First-principles data

γ-Si3N4 [Fd-3m] (+1.6% biaxial strain in the (110) plane) was studied in r2SCAN, where its electron effective mass equals 0.38 m_0. When Si3N4 (amorphous) is measured, the electron mass is 0.5 m_e (film, approximate value).